Calculated properties

- Ta [#229], He_i migration: r²SCAN+rVV10 + harmonic transition-state theory on rescaled r²SCAN geometries and vibrations (remark: not checked against measurements; rough, as the barrier is comparable to kT) base-10 logarithm of the diffusivity D (m²/s) at 100 °C -8.5, base-10 logarithm of the diffusivity D (m²/s) at 400 °C -7.9, base-10 logarithm of the diffusivity D (m²/s) at 800 °C -7.6, activation energy for diffusion from the Arrhenius slope at 400 °C 0.11 eV, log10 of the diffusion pre-exponential factor D0 (m²/s) at 400 °C -7.1
- single He atom inserted into amorphous Ti35Al15N50, averaged over cells, tunneling neglected: PBEsol + harmonic transition-state theory on rescaled r²SCAN geometries and vibrations (remark: not checked against measurements; the glass itself settled at a site, which makes this unsure; leaves out a cell with no converged saddle; for H in metallic glasses such barriers are mostly above the measured ones; a learned potential made the glass; may be off by several orders of magnitude) lg(D/(m²·s⁻¹)) at 25 °C -39.9, lg(D/(m²·s⁻¹)) at 100 °C -33.2, lg(D/(m²·s⁻¹)) at 400 °C -21.3
- NbSi2 [#180], P_i migration, P kicks out Si and occupies its site en route, direction of slowest transport, parallel to the (001) plane: r²SCAN + harmonic transition-state theory (remark: not checked against measurements; one saddle of the network is mostly a move of host atoms, with an assumed prefactor; most of the impurity would be trapped at vacancies, so a measured diffusivity would be lower) base-10 logarithm of the diffusivity D (m²/s) at 100 °C -19.2, base-10 logarithm of the diffusivity D (m²/s) at 400 °C -13.3, base-10 logarithm of the diffusivity D (m²/s) at 800 °C -10.7, activation energy for diffusion from the Arrhenius slope at 400 °C 0.96 eV, log10 of the diffusion pre-exponential factor D0 (m²/s) at 400 °C -6.2
- W [#223], C_i migration: r²SCAN+rVV10 + harmonic transition-state theory on rescaled r²SCAN geometries and vibrations (remark: the same calculation in r2SCAN missed its lab check on diffusivities) base-10 logarithm of the diffusivity D (m²/s) at 100 °C -17.6, base-10 logarithm of the diffusivity D (m²/s) at 400 °C -12.7, base-10 logarithm of the diffusivity D (m²/s) at 800 °C -10.4, activation energy for diffusion from the Arrhenius slope at 400 °C 0.81 eV, log10 of the diffusion pre-exponential factor D0 (m²/s) at 400 °C -6.6
- WC [#187], B_i migration, via kick-out of C by B, along [001], the slowest diffusion direction: PBEsol + harmonic transition-state theory on rescaled r²SCAN geometries and vibrations (remark: not checked against measurements; a lower path may have been missed) base-10 logarithm of the diffusivity D (m²/s) at 100 °C -81.4, base-10 logarithm of the diffusivity D (m²/s) at 400 °C -47.7, base-10 logarithm of the diffusivity D (m²/s) at 800 °C -32.1, activation energy for diffusion from the Arrhenius slope at 400 °C 5.60 eV, log10 of the diffusion pre-exponential factor D0 (m²/s) at 400 °C -5.8
- Zr [P63/mmc], F migration by the interstitial mechanism, in the fastest direction, nearly isotropic: PBEsol + harmonic transition-state theory on rescaled r²SCAN geometries and vibrations (remark: not checked against measurements) base-10 logarithm of the diffusivity D (m²/s) at 100 °C -22.7, base-10 logarithm of the diffusivity D (m²/s) at 400 °C -15.4, base-10 logarithm of the diffusivity D (m²/s) at 800 °C -12.0, activation energy for diffusion from the Arrhenius slope at 400 °C 1.21 eV, log10 of the diffusion pre-exponential factor D0 (m²/s) at 400 °C -6.3
- Nb2N [#162], O_i migration, along [001], the slowest diffusion direction: RPBE + harmonic transition-state theory on rescaled r²SCAN geometries and vibrations (remark: not checked against measurements) base-10 logarithm of the diffusivity D (m²/s) at 100 °C -39.2, base-10 logarithm of the diffusivity D (m²/s) at 400 °C -24.4, base-10 logarithm of the diffusivity D (m²/s) at 800 °C -17.5, activation energy for diffusion from the Arrhenius slope at 400 °C 2.46 eV, log10 of the diffusion pre-exponential factor D0 (m²/s) at 400 °C -5.9
- Al3Ti [#139], He_i migration, along the fastest diffusion direction, in the (001) plane: r²SCAN+rVV10 + harmonic transition-state theory on rescaled r²SCAN geometries and vibrations (remark: not checked against measurements; most of the impurity would be trapped at vacancies, so a measured diffusivity would be lower) base-10 logarithm of the diffusivity D (m²/s) at 100 °C -14.8, base-10 logarithm of the diffusivity D (m²/s) at 400 °C -10.4, base-10 logarithm of the diffusivity D (m²/s) at 800 °C -8.4, activation energy for diffusion from the Arrhenius slope at 400 °C 0.73 eV, log10 of the diffusion pre-exponential factor D0 (m²/s) at 400 °C -4.9
- Re [#194], C_i migration, along [001], the slowest diffusion direction: RPBE + harmonic transition-state theory on rescaled r²SCAN geometries and vibrations (remark: the same calculation in r2SCAN missed its lab check on diffusivities) base-10 logarithm of the diffusivity D (m²/s) at 100 °C -42.1, base-10 logarithm of the diffusivity D (m²/s) at 400 °C -25.9, base-10 logarithm of the diffusivity D (m²/s) at 800 °C -18.4, activation energy for diffusion from the Arrhenius slope at 400 °C 2.69 eV, log10 of the diffusion pre-exponential factor D0 (m²/s) at 400 °C -5.8
- HfC [#225], F_i migration, at the energy minimum F displaces one C atom and sits on its lattice site: r²SCAN+rVV10 + harmonic transition-state theory on rescaled r²SCAN geometries and vibrations (remark: not checked against measurements; most of the impurity would be trapped at vacancies, so a measured diffusivity would be lower; reaching this path from the most stable site may cost more) base-10 logarithm of the diffusivity D (m²/s) at 100 °C -44.7, base-10 logarithm of the diffusivity D (m²/s) at 400 °C -28.2, base-10 logarithm of the diffusivity D (m²/s) at 800 °C -20.6, activation energy for diffusion from the Arrhenius slope at 400 °C 2.74 eV, log10 of the diffusion pre-exponential factor D0 (m²/s) at 400 °C -7.7
- TaB2 [#191], F_i migration, along the fastest diffusion direction, in the (001) plane: r²SCAN + harmonic transition-state theory (remark: not checked against measurements; the real crystal is probably full of vacancies, unlike this ideal one; most of the impurity would be trapped at vacancies, so a measured diffusivity would be lower) base-10 logarithm of the diffusivity D (m²/s) at 100 °C -11.7, base-10 logarithm of the diffusivity D (m²/s) at 400 °C -9.6, base-10 logarithm of the diffusivity D (m²/s) at 800 °C -8.6, activation energy for diffusion from the Arrhenius slope at 400 °C 0.35 eV, log10 of the diffusion pre-exponential factor D0 (m²/s) at 400 °C -6.9
- single O atom inserted into amorphous Ni55W45, averaged over cells, tunneling neglected: PBEsol + harmonic transition-state theory on rescaled r²SCAN geometries and vibrations (remark: not checked against measurements; the glass itself settled at a site, which makes this unsure; a cell of the glass isn't fully settled; the settled glass's own saddles weren't calculated, which makes the barrier unsure; a most stable site has a host atom moved to another place, and a lower one may have been missed; for H in metallic glasses such barriers are mostly above the measured ones; a learned potential made the glass; may be off by several orders of magnitude) lg(D/(m²·s⁻¹)) at 25 °C -39.4, lg(D/(m²·s⁻¹)) at 100 °C -32.9, lg(D/(m²·s⁻¹)) at 400 °C -21.3
- single Cl atom inserted into amorphous Ta50Si20N30, averaged over cells, tunneling neglected: r²SCAN + harmonic transition-state theory (remark: not checked against measurements; a site's energy may be too low, if the glass itself settled; a most stable site has a host atom moved to another place, and a lower one may have been missed; mostly host atoms move at a saddle, so the prefactor is poor; a lower path may have been missed; the glass itself settled at a site, which makes this unsure; the chain of hops may not join up in DFT; for H in metallic glasses such barriers are mostly above the measured ones; a learned potential made the glass; may be off by several orders of magnitude) lg(D/(m²·s⁻¹)) at 25 °C -76.8, lg(D/(m²·s⁻¹)) at 100 °C -62.7, lg(D/(m²·s⁻¹)) at 400 °C -37.8